Y2Sc2Si2N (I4/mmm) was studied in AM05, where its average DOS within approximately ±0.2 eV of the Fermi level equals 0.787 states/eV per atom.

Within r²SCAN, cesium silver yttrium chloride (CsAg2YCl6) (R-3, rhombohedral) is found to have a mass density of 3.219 g cm⁻³, an average nearest-neighbor distance ⟨d_NN⟩ of 2.757 Å, a lattice constant a of 6.833 Å, a lattice parameter c of 24.89 Å and a Cs-site bond length averaged over the 6 nearest neighbours of 3.504 Å.